PdCuAuIn in F-43m, at 5 GPa | PBEsol | calculated band gap 0.0 eV
WCrCN in #160 | PBE | calculated band gap 0.0 eV
NiBaF4 in #36, [100] axis strained uniaxially by +0.75% | PBEsol | calculated band gap 0.7 eV
GeSi4 in #160 | r²SCAN+rVV10 | calculated band gap 0.7 eV [observed: Si0.8Ge0.2 (alloy, amorphous): optical gap = 1.62 eV (film, hydrogenated (a-Si1-xGex:H), glow discharge)]
Rb2MgC2O6 in R-3m | PBEsol | calculated band gap 4.2 eV
PbGe in #186, in the SnGe lattice | PBE | calculated band gap 0.0 eV
RuTiO4 in #113, (100) in-plane biaxial strain of -1% | TPSS | calculated band gap 0.0 eV
pyrochlore Hf2Lu2O7 | r2SCAN | calculated band gap 3.2 eV
SnSiO4 in #12 | HSE06@PBE | calculated band gap 4.6 eV
TiSrO3 in #194, [1-100] axis strained uniaxially by -1% | HSE06 | calculated band gap 3.4 eV [observed: unstrained TiSrO3 (perovskite, Pm-3m): band gap = 3.25 eV (indirect)]
Ba2PCl in R-3m, +3% biaxial strain in the (10-10) plane, other dimensions held | BLYP | calculated band gap 1.3 eV
GdZnTl in P63/mmc, +0.8% biaxial strain in the (0001) plane | PBEsol | calculated band gap 0.0 eV
SnK2Te3 in #64, (010) in-plane biaxial strain of -0.75% | PBE+D3 | calculated band gap 0.8 eV
In3Ga4AlS8 in P3m1 | HSE06@PBE | calculated band gap 2.0 eV
Ta2ZnO6 in #12, under 10 GPa pressure | PBE0@PBE | calculated band gap 6.5 eV [observed: Ta2ZnO6 (Pbcn) at ambient pressure: band gap = 4.36 eV]
Mn4WVCr2 in #166, (0001) in-plane biaxial strain of +2.25% | revPBE | calculated band gap 0.0 eV
Al2YLaO6 in #155, (0001) in-plane biaxial strain of +1.2% | HSE06@PBE | calculated band gap 6.7 eV
Al2PAs in #160 | PBE0@PBE | calculated band gap 2.7 eV
WTeO, 2D sheet | PBEsol | calculated band gap 0.5 eV
Rb2CuSbBr6 in P-3m1, on the lattice of Rb2CuSbCl6 | RPBE+U | calculated band gap 2.0 eV
cubic Si3N4 | LDA | calculated band gap 3.3 eV [observed: band gap = 5.05 eV (γ, spinel)]
NiPb2 in Pnnm | SCAN | calculated band gap 0.0 eV
Al4TiCo2 in #8 | PBEsol | calculated band gap 0.0 eV
AlGaAsSb in #160, under +6.75% shear between [0001] and [1-100] | r2SCAN (remark: doubtful: so small a gap may close between the k-points) | calculated band gap 0.1 eV